At the DFT (LDA) level, a 5-layer stack of WSe2 in AbA CaC AbA CaC AcA stacking (stacking order: bottom → top, anions: uppercase) (remark: not checked against measurements) shows a VB edge position relative to E_vac on the upper side of -5.036 eV and a conduction band edge E_c relative to the vacuum level on the upper side of -4.069 eV.